According to DD-r²SCAN, Fe at the Si position in 3C-CSi (F-43m) (net magnetization 2 μB (q = +2), 1 μB (q = +1)) (remark: the spin is unsure; such values missed their lab check) has an emission linewidth at 0 K for electron capture by the +2 charge state of 0.30 eV.
According to hybrid DFT (HSE06), a pair made of Si at the Hf position and the O vacancy in monoclinic HfO2 (P2_1/c) (O site in a shell of 3 Hf, mean radius 2.08 Å, charge states -1 and -2 with net moments of 1 μB and 0 μB respectively) (remark: the host also self-traps holes; such values missed their lab check) has a PL band width W(0 K) for hole capture by the -2 state of 0.46 eV.